First-principles data

We ran RPBE on Ta in Im-3m, no. 229 ([110] tensile deformation with full transverse and shear relaxation) (remark: past the first instability in r2SCAN) and found that its σ_true at 25% tensile strain is 29.3 GPa, its σ_true at 27.5% tensile strain is 30.5 GPa, its σ_true at 30% tensile strain is 31.3 GPa, its σ_true at 32.5% tensile strain is 31.8 GPa, its σ_true at 35% tensile strain is 31.9 GPa and its σ_true at 37.5% tensile strain is 31.7 GPa.
We ran r2SCAN meta-GGA on AlCo in Pm-3m, no. 221 ([111] tensile deformation with full transverse and shear relaxation) (remark: run without spin, though a magnetic state lies lower at the highest stress) and found that its σ_true at 15% tensile strain is 30.3 GPa, its σ_true at 17.5% tensile strain is 31.8 GPa, its σ_true at 20% tensile strain is 32.8 GPa, its σ_true at 22.5% tensile strain is 33.3 GPa, its σ_true at 25% tensile strain is 33.5 GPa and its σ_true at 27.5% tensile strain is 33.5 GPa.
We ran RPBE on TaLiO₃ in R3c, no. 161 (LiNbO₃ prototype, [10-10] tensile loading, all other stresses zero) and found that its σ_true at 1% tensile strain is 1.69 GPa, its σ_true at 2.5% tensile strain is 3.93 GPa, its σ_true at 3.8% tensile strain is 5.44 GPa, its σ_true at 4.4% tensile strain is 6.06 GPa, its σ_true at 5% tensile strain is 6.56 GPa and its σ_true at 6.2% tensile strain is 6.98 GPa.
When Ge in Fd-3m (under a constant hydrostatic pressure of 4 GPa, in tension along [100], other stresses relaxed, stress and strain counted from the hydrostatic state) is calculated with RPBE, the σ_true at 27.5% tensile strain is 14.6 GPa.
When Al₂O₃ in R-3c, no. 167 (corundum lattice, loaded perpendicular to (0001) at constant lateral cell dimensions) is calculated with RPBE (remark: past the first instability in r2SCAN), the σ_true at 15% tensile strain is 49.2 GPa, the σ_true at 16.9% tensile strain is 50.3 GPa, the σ_true at 17.6% tensile strain is 50.2 GPa, the σ_true at 18% tensile strain is 50.0 GPa, the σ_true at 18.8% tensile strain is 49.1 GPa and the σ_true at 19.5% tensile strain is 47.7 GPa.
We ran RPBE on Cu in Fm-3m, no. 225 (constant hydrostatic P = 4 GPa, tension ∥ [100], other σij relaxed, σ and ε referenced to the state under P alone) and found that its σ_true at 1% tensile strain is 0.78 GPa, its σ_true at 2.5% tensile strain is 2.08 GPa, its σ_true at 5% tensile strain is 4.45 GPa and its σ_true at 7.5% tensile strain is 7.00 GPa.
We ran r2SCAN meta-GGA on Ir in Fm-3m, no. 225 ([111] tensile deformation with full transverse and shear relaxation) and found that its σ_true at 1% tensile strain is 6.45 GPa, its σ_true at 2.5% tensile strain is 15.2 GPa, its σ_true at 5% tensile strain is 27.5 GPa and its σ_true at 7.5% tensile strain is 37.3 GPa.
When an ordered alloy with B on 1 of 8 Al sites in AlN in P63mc (wurtzite structure, neutral Al7BN8 cell of symmetry P3m1, in tension along [0001], other stresses relaxed) is calculated with DFT (PBEsol), the σ_true at 1% tensile strain is 3.35 GPa, the σ_true at 2.5% tensile strain is 8.56 GPa, the σ_true at 5% tensile strain is 17.3 GPa, the σ_true at 7.5% tensile strain is 25.3 GPa, the σ_true at 8.8% tensile strain is 28.7 GPa and the σ_true at 10% tensile strain is 29.7 GPa.
When BN in F-43m, no. 216 ([100] tensile deformation with full transverse and shear relaxation) is calculated with DFT (PBEsol), the σ_true at 1% tensile strain is 7.22 GPa, the σ_true at 2.5% tensile strain is 18.1 GPa, the σ_true at 5% tensile strain is 36.2 GPa, the σ_true at 7.5% tensile strain is 53.8 GPa, the σ_true at 10% tensile strain is 70.8 GPa and the σ_true at 12.5% tensile strain is 87.0 GPa.
When ordered Al-for-Ga substitution (1 per 6 Ga sites) in GaN in P6₃mc, no. 186 (wurtzite, charge-neutral Ga₅AlN₆ supercell, space group P31m, uniaxial tension along [0001], other stress components relaxed) is calculated with DFT (PBEsol), the σ_true at 1% tensile strain is 3.45 GPa, the σ_true at 2.5% tensile strain is 8.60 GPa, the σ_true at 5% tensile strain is 16.8 GPa, the σ_true at 7.5% tensile strain is 24.2 GPa, the σ_true at 10% tensile strain is 30.2 GPa and the σ_true at 12.5% tensile strain is 34.2 GPa.
We ran RPBE on Al in Fm-3m, no. 225 ([221] tensile deformation with full transverse and shear relaxation) and found that its σ_true at 15% tensile strain is 5.16 GPa and its σ_true at 17.5% tensile strain is 4.57 GPa.
When Fe in Im-3m, no. 229 ([100] tensile deformation with full transverse and shear relaxation) is calculated with RPBE (remark: functionals differ widely for this metal), the σ_true at 1% tensile strain is 1.50 GPa, the σ_true at 2.5% tensile strain is 3.27 GPa, the σ_true at 5% tensile strain is 5.44 GPa, the σ_true at 7.5% tensile strain is 7.32 GPa, the σ_true at 10% tensile strain is 8.35 GPa and the σ_true at 11.2% tensile strain is 8.40 GPa.
When ordered As-for-Si substitution (1 per 16 Si sites) in Si in Fd-3m, no. 227 (cell formula Si₁₅As, SG F-43m, charge 0, tensile axis [111], other σij = 0) is calculated with DFT (PBEsol), the σ_true at 1% tensile strain is 1.32 GPa, the σ_true at 2.5% tensile strain is 3.32 GPa, the σ_true at 5% tensile strain is 6.83 GPa, the σ_true at 7.5% tensile strain is 10.3 GPa, the σ_true at 10% tensile strain is 13.4 GPa and the σ_true at 12.5% tensile strain is 15.6 GPa.
We ran RPBE on In in I4/mmm, no. 139 (body-centred tetragonal structure, in tension along [001], other stresses relaxed) (remark: in r2SCAN the structure is unstable, or nearly so, even before it's strained) and found that its σ_true at 45% tensile strain is 3.56 GPa, its σ_true at 47.5% tensile strain is 3.54 GPa, its σ_true at 50% tensile strain is 3.50 GPa, its σ_true at 52.5% tensile strain is 3.44 GPa and its σ_true at 55% tensile strain is 3.38 GPa.
We ran DFT (PBEsol) on TaN in P-6m2 (WC-type structure, under a constant hydrostatic tension of 2 GPa, in tension along [0001], other stresses relaxed, stress and strain counted from the hydrostatic state) (remark: past the first instability in r2SCAN) and found that its σ_true at 17.5% tensile strain is 92.2 GPa, its σ_true at 20% tensile strain is 99.3 GPa, its σ_true at 22.5% tensile strain is 105.3 GPa, its σ_true at 25% tensile strain is 109.8 GPa, its σ_true at 27.5% tensile strain is 113.2 GPa and its σ_true at 30% tensile strain is 115.1 GPa.
When W in Im-3m, no. 229 ([111] tensile test under a steady hydrostatic tensile preload of 2 GPa, otherwise free to deform, stress and strain zeroed after preloading) is calculated with DFT (PBEsol), the σ_true at 15% tensile strain is 32.5 GPa, the σ_true at 17.5% tensile strain is 35.8 GPa, the σ_true at 20% tensile strain is 38.2 GPa, the σ_true at 22.5% tensile strain is 39.9 GPa, the σ_true at 25% tensile strain is 40.4 GPa and the σ_true at 27.5% tensile strain is 39.2 GPa.
When MoSi2 in I4/mmm (C11b structure, under a constant hydrostatic tension of 2 GPa, in tension along [001], other stresses relaxed, stress and strain counted from the hydrostatic state) is calculated with r2SCAN meta-GGA, the σ_true at 1% tensile strain is 4.73 GPa, the σ_true at 2.5% tensile strain is 11.1 GPa, the σ_true at 5% tensile strain is 19.9 GPa and the σ_true at 7.5% tensile strain is 26.4 GPa.
We ran DFT (PBEsol) on TiSi2 in Fddd (C54 structure, axes b < a < c, in uniaxial strain normal to (001), lateral lattice held) and found that its σ_true at 1.2% tensile strain is 4.98 GPa, its σ_true at 3% tensile strain is 11.4 GPa, its σ_true at 6% tensile strain is 19.4 GPa and its σ_true at 9% tensile strain is 25.1 GPa.
When SiO₂ in P3₁21, no. 152 (α-quartz type, under purely uniaxial tensile stress along [10-11]) is calculated with DFT (PBEsol) (remark: the indices depend on the axes' setting, which may be turned 180° about c from the usual one), the σ_true at 12.5% tensile strain is 15.0 GPa, the σ_true at 15% tensile strain is 20.0 GPa, the σ_true at 17.5% tensile strain is 25.1 GPa, the σ_true at 20% tensile strain is 30.1 GPa, the σ_true at 22.5% tensile strain is 34.9 GPa and the σ_true at 25% tensile strain is 39.3 GPa.
When TiSrO₃ in Pm-3m, no. 221 (cubic perovskite structure, in tension along [111], other stresses relaxed) is calculated with r2SCAN meta-GGA (remark: in r2SCAN the structure is unstable, or nearly so, even before it's strained; run without spin, though a magnetic state lies lower at the highest stress), the σ_true at 45% tensile strain is 61.1 GPa, the σ_true at 47.5% tensile strain is 61.0 GPa, the σ_true at 50% tensile strain is 60.6 GPa, the σ_true at 52.5% tensile strain is 60.1 GPa and the σ_true at 55% tensile strain is 59.2 GPa.
We ran RPBE on TiN in Fm-3m, no. 225 (constant hydrostatic P = 4 GPa, tension ∥ [111], other σij relaxed, σ and ε referenced to the state under P alone) (remark: past the first instability in r2SCAN) and found that its σ_true at 32.5% tensile strain is 95.2 GPa, its σ_true at 35% tensile strain is 98.1 GPa, its σ_true at 37.5% tensile strain is 100.4 GPa, its σ_true at 40% tensile strain is 101.8 GPa, its σ_true at 42.5% tensile strain is 102.3 GPa and its σ_true at 45% tensile strain is 101.3 GPa.
We ran DFT (PBEsol) on WSi₂ in I4/mmm, no. 139 (structure type C11b, tensile axis [100], superposed hydrostatic tension held at 2 GPa, other stresses relaxed, hydrostatic state taken as zero stress and strain) (remark: past the first instability in r2SCAN) and found that its σ_true at 14.2% tensile strain is 35.2 GPa, its σ_true at 15% tensile strain is 34.9 GPa, its σ_true at 15.6% tensile strain is 34.5 GPa, its σ_true at 16.2% tensile strain is 33.4 GPa and its σ_true at 17.5% tensile strain is 30.9 GPa.
When Ru in P6₃/mmc, no. 194 ([10-11] tensile deformation with full transverse and shear relaxation) is calculated with r2SCAN meta-GGA, the σ_true at 10.6% tensile strain is 28.9 GPa, the σ_true at 11.2% tensile strain is 26.2 GPa and the σ_true at 12.5% tensile strain is -23.1 GPa.
When BAs in F-43m, no. 216 ([111] tensile deformation with full transverse and shear relaxation) is calculated with r2SCAN meta-GGA, the σ_true at 15% tensile strain is 28.2 GPa, the σ_true at 16.2% tensile strain is 27.8 GPa and the σ_true at 17.5% tensile strain is 26.4 GPa.